Simulation summary

Within LAK on r²SCAN geometries, a Ga atom (bonded to 5 O at 1.82 to 2.12 Å) in a-InGaZnO<sub>4</sub> (cooling rate 270 K/ps) (defect-free, quenched sample 8) (remark: such values missed their lab check; a learned potential made the glass) is found to have a ⁷¹Ga quadrupole coupling constant (C_Q) of 20.5 MHz.